Within DFT-PBEsol, an Au substitutional on Pd (next to 2 Cr, 8 Pd and 2 Zn) in CrPd<sub>6</sub>Zn intermetallic in Pmmm, #47 (1 in every 24 substituted) is found to have a near-Fermi-level density of states (DOS, window half-width ≈ 0.4 eV) of 0.968 states/eV per atom, a M<sub>tot</sub> per cell of 0.000 Bohr magnetons and a largest single-site spin moment (m<sub>max</sub>) of 2.780 Bohr magnetons. Within DFT-r2SCAN, CaYPd<sub>4</sub>Al<sub>2</sub> intermetallic in P-6m2, #187 is found to have a near-Fermi-level density of states (DOS, window half-width ≈ 0.4 eV) of 0.475 states/eV per atom.